DFT results

1. Ba₂PdCu₃ (#69): r²SCAN plasma frequency ωp 3.66 eV, vF,rms 5.68 ×10⁵ m/s, ρ0λ product 22.1 ×10⁻¹⁶ Ω m², lowest Drude plasma frequency 2.98 eV, largest principal plasma frequency 4.02 eV, resistivity × MFP along the best axis 18.3 ×10⁻¹⁶ Ω m²